rSCAN gives tetragonal TiSnO₄ (I4̄m2, #119) ((001)-plane biaxial strain: +4.5%, cell clamped out of plane) a theoretical E_g (direct) of 2.762 eV. HLE16 predicts that Al3GaSb2Bi2 (Fmm2) (-3% uniaxial strain along [010], other dimensions held) (remark: doubtful: the gap is so narrow that the bands may be crossed or inverted) has a theoretical E_g (direct) of 0.136 eV. hybrid DFT (HSE06) gives Cd2Hg3S3Se2 (Imm2) (+2.4% biaxial strain in the (001) plane, other dimensions held) a theoretical E_g (direct) of 0.648 eV, an energy difference ΔE with respect to the unstrained lattice of 10.88 meV/atom and a mean in-plane normal stress in the tension-positive convention of 2.542 GPa. vdW-DF3-opt1 predicts that trigonal LaInCN₂O₂ (P3m1, #156) (fixed LaYCN₂O₂ cell) has a theoretical E_g (direct) of 2.222 eV. hybrid DFT (HSE06) gives tetragonal LaCuOSe (P4/nmm, #129) (fixed LaCuOTe cell) a theoretical E_g (direct) of 2.076 eV. When unstrained LaCuOSe (P4/nmm) is measured, the band gap is 2.8 eV (direct). HISS+SOC gives Mg2GeO4 (Imma) a theoretical E_g (direct) of 6.104 eV. In experiments on Mg2GeO4 (spinel, Fd-3m), the optical gap is 5.1 eV (film, spectroscopic ellipsometry). DSH gives KInS2 (I-4m2) a theoretical E_g (direct) of 3.527 eV. hybrid DFT (HSE06) gives FrGaTe2 (P63/mmc) a theoretical E_g (direct) of 0.693 eV.